Al3InNi2 (Fmm2) / DFT (PBEsol) / density of states within about 0.2 eV of the Fermi level: 0.435 states/eV per atom